We ran PBEsol on r2SCAN+rVV10 geometries on a T-phase (P42/nmc) Hf₀.₅Zr₀.₅O₂ (110) film with 6 layers of metal ions and vacuum on both sides (indexed on a 3.6 × 3.6 × 5.2 Å cell, Hf and Zr in alternate planes, 1×2 cell, bare, held to its symmetry) (remark: not checked against measurements; keeps its phase only while its symmetry is held) and found that its surface energy (mean of both faces) is 1.74 J/m2, its energy relative to the bulk monoclinic (P21/c) phase is 580.1 meV per cation and its magnitude of the difference between its faces' vacuum levels is 0.00 eV. We ran HISS on near-interface oxygen vacancy in a-Al₂O₃/a-In₃GaZn₂O₈ (5.1 Å into the amorphous Al2O3 from interface 2, total charge +2, reaction: H in the O vacancy + H on a nearby anion → the vacancy + H2) (remark: one path at one site in one model; the H2 is bound to the site; an end point may not be fully relaxed; not checked against measurements) and found that its forward barrier is 1.11 eV, its reverse barrier is 0.13 eV and its reaction energy (final less initial state) is 0.98 eV. When Cu at the Mo(110)/TaN(0001) coincidence interface with Ta-terminated WC-type TaN (Γ = 1/1.05 atoms/nm², 15:14 interface supercell, twisted by 0.4°, TaN lattice strained 1.4% and -0.7%) is calculated with r²SCAN (remark: not checked against measurements; an idealized interface, with no sites tried inside the TaN), the segregation energy from a substitutional site in bulk Mo (negative if bound) (most stable site) is -0.38 eV. When gaseous Ge(OH)(acac) (name: (acetylacetonato)(hydroxo)germanium) is calculated with PBE0-D3(BJ)//ωB97X-D3(BJ) (remark: not checked against measurements), the vertical ionization energy is 8.55 eV, the adiabatic ionization energy is 7.86 eV, the vertical electron affinity is 0.15 eV, the adiabatic electron affinity is 0.70 eV and the anion vertical detachment energy is 1.13 eV. We ran ωB97M-V//ωB97X-D3(BJ) on gas-phase elimination of an atomic hydrogen anion from HCS⁻ to leave CS (remark: not checked against measurements) and found that its dissociation energy at 0 K is 2.29 eV. When the point defect Siᵢ in Si (elemental silicon) (charge +1, spin 1/2, about C3v symmetry, nucleus: Si with 4 Si at 2.35 to 2.38 Å, 3.06 Å from the atom with the most spin, mean of 3 alike) is calculated with HSE06 (remark: this charge is never the stable one), the net spin on the atom (in its Voronoi cell) is 0.021 electrons, the net s spin on the atom (in its PAW sphere) is 0.002 electrons, the net p spin on the atom (in its PAW sphere) is 0.003 electrons and the net d spin on the atom (in its PAW sphere) is 0.002 electrons. We ran LAK on r2SCAN geometries on an O atom (bonded to 1 In, 1 Ga and 1 Zn at 1.81 to 2.04 Å) in amorphous InGaZnO_x (In/Ga/Zn molar ratio 2/1/1) (pristine, quenched model 5) (remark: such values missed their lab check; a learned potential made the glass) and found that its quadrupole coupling C_Q of ¹⁷O is 3.77 MHz. When P42/nmc ZrO₂ in which cerium atoms grouped on neighbouring sites replace 12.5% of the host cations (fully relaxed Zr₂₈Ce₄O₆₄ supercell) is calculated with HSE06 (remark: the same calculation in r2SCAN+rVV10 missed its lab check), the mean static permittivity (at fixed strain) is 55.4, the lowest principal static permittivity (at fixed strain) is 19.8, the middle principal static permittivity (at fixed strain) is 72.5 and the highest principal static permittivity (at fixed strain) is 73.9. When the point defect Cuᵢ in ordered InAs₀.₂₅P₀.₇₅ (No. 215) (ordered alloy) is calculated with DD-RSH-CAM + a hydrogenic model with r2SCAN's band mass (remark: a lower state may be missing; less sure for a partly filled d or f shell; this method missed its lab check), the transition level above valence band (+1/0) is 1.18 eV and the transition level below conduction band (+1/0) is 0.00 eV. We ran HSE06 on In-doped wurtzite GaN with In on 25% of cation sites (zero stress, single Ga₃₆In₁₂N₄₈ SQS, monodomain state) (remark: not checked against measurements) and found that its elastic constant C11 is 323 GPa, its elastic constant C12 is 127 GPa, its elastic constant C13 is 98 GPa, its elastic constant C33 is 345 GPa and its elastic constant C44 is 86 GPa. We ran binary-encounter-Bethe (BEB) theory on Hartree-Fock orbitals with an ωB97M-V threshold on gaseous GaMe2(StBu) (name: (tert-butanethiolato)dimethylgallium) (remark: not checked against measurements) and found that its total electron-impact ionization cross section at 10 eV is 0.330 Å², its total electron-impact ionization cross section at 12 eV is 1.26 Å², its total electron-impact ionization cross section at 15 eV is 3.29 Å², its total electron-impact ionization cross section at 20 eV is 8.57 Å², its total electron-impact ionization cross section at 30 eV is 16.0 Å² and its total electron-impact ionization cross section at 50 eV is 22.0 Å². When an N atom (bonded to 2 C and Sn, and to Si of the surface; N-C 1.46 to 1.47 Å, N-Sn 2.46 Å, N-surface Si 1.86 Å; one of 2 alike) of intact adsorbed Sn(NMe2)4 on Si-terminated bare CoSi₂(111) surface (outermost trilayer Si-Co-Si) (0.91 nm⁻² coverage) is calculated with RPBE ΔSCF on r2SCAN+rVV10 geometries (remark: not checked against measurements; partly dissociated, with a bond stretched by over 18%; at best metastable, as a reacted form is lower), the core-level N 1s binding-energy shift (relative to N bonded to 2 C and Sn in gaseous Sn(NMe2)4, after adding the adsorbate-free surface's work function) is 0.27 eV. We ran r2SCAN + harmonic transition-state theory on hydrogen diffusing interstitially in Ni₂Si (dinickel silicide) (No. 62) (tunneling neglected, along the fastest direction [010]) (remark: not checked against measurements; reaching this path from the most stable site may cost more) and found that its log10 of the diffusivity in m²/s (100 °C) is -12.5, its log10 of the diffusivity in m²/s (400 °C) is -9.6, its log10 of the diffusivity in m²/s (800 °C) is -8.3, its activation energy of diffusion (Arrhenius slope at 400 °C) is 0.48 eV and its log10 of the diffusion prefactor D0 in m²/s (400 °C) is -6.0. When the gas-phase dissociation InMe3(NH3)⁺ → InMe2(NH3)⁺ + CH3 is calculated with ωB97M-V//ωB97X-D3(BJ) (remark: not checked against measurements), the dissociation energy at 0 K is 0.41 eV. When the gas-phase reaction InPhCl2 → InCl2 + Ph is calculated with ωB97M-V//PBE0-D3(BJ) (remark: not checked against measurements), the bond dissociation enthalpy at 298 K is 305.6 kJ/mol, the Gibbs energy of reaction at 298 K and 1 bar is 251 kJ/mol, the Gibbs energy of reaction at 500 K and 1 bar is 212 kJ/mol and the Gibbs energy of reaction at 700 K and 1 bar is 173 kJ/mol. When the aqueous cleavage of the Si-O bond of Si(OH)3-OH by HO2⁻ (keeping its O-O bond) (3 additional explicit water molecules, 1 M etchant, associative mechanism) is calculated with r2SCAN-D4/SMD//B3LYP-D4 (remark: this method missed its lab check; the change with temperature is unreliable), the log10 of the Eyring rate per bond in s⁻¹ (80 °C, 1 mol/L of etchant) is 4.6.